Simulation summary

With DFT-r2SCAN, we obtain for an In atom (bonded to 6 O; to 5 O without the defect; 3.64 Å from the defect) at interstitial H (charge -1; as H on metal; nearest metals In at 1.8 Å, In at 2.2 Å, In at 2.8 Å, Ga at 3.6 Å and In at 3.6 Å) in amorphous In-Ga-Zn oxide (In:Ga:Zn = 3:1:1) (remark: such values missed their lab check, which had only other elements; a learned potential made the glass; the structure isn't a minimum in HSE06; usually not the lowest form at this charge; includes a lasting rearrangement of the glass) a ¹¹⁵In quadrupolar coupling constant C_Q of -249 MHz and a η (EFG) of 0.66.
Calculations on an ordered monolayer of the amine C10H6F17N (R-NH2 → RNH2*, R = 1H,1H,2H,2H-perfluorodecyl) on adsorbate-free Ni(111) surface (3.21 molecules/nm², 1 per cell) with rev-vdW-DF2 (remark: not checked against measurements; uncertain by about 0.2 μB) yield a change in slab spin moment due to the molecular overlayer (ferromagnetic state) of -0.2 μB per molecule.
With DFT-r2SCAN, we obtain for Li at the Σ5 (210)[001] symmetric tilt grain boundary in bcc Mo (substituting for Mo on the boundary plane, one solute atom per 0.89 nm²) (remark: this method missed its lab check) a dopant or impurity segregation energy, bulk Mo substitutional site as zero (negative if trapped) of -0.56 eV.
With ωB97M-V/C-PCM//B3LYP-D4, we obtain for the aqueous cleavage of the Ga-O bond of Ga(OH)2(H2O)-OZn(OH)(H2O)2 (a cluster model of an oxide of In, Ga, Zn or Sn, such as IGZO or ITO) by oxalic acid (3 additional explicit water molecules, 1 M etchant, pathway in which the metal first binds the incoming group) (remark: this method missed its lab check; the metal has fewer neighbors than in many solids, so may react far more easily than its film; the metal may hold too few waters; ωB97M-V's barriers on metals are below measured ones; forms with a further bridge, which can be much lower, were left out) a Gibbs free energy barrier at 25 °C (largest rise from the reactants or any preceding minimum) of 60.1 kJ mol⁻¹ and a log10 k (Eyring, per bond, k in s⁻¹, 25 °C, 1 M etchant) of 2.3.